Crystal & Space group & Theory & Formation enthalpy [eV/atom] \\
\hline
Cs2SnO2 & P-1 & r²SCAN+rVV10 & -1.58 \\